Computed values

Task: estimate the r²SCAN+rVV10 result for CsMgFeSe3 [Cmcm].
Answer: E_hull (compound itself excluded from the hull) 57 meV/atom

Task: estimate the PBE result for SiB2O5 [C2].
Answer: ρ_calc 1.14 g/cc, E_hull (compound itself excluded from the hull) 10 meV/atom and cohesive energy Ec 6.60 eV per atom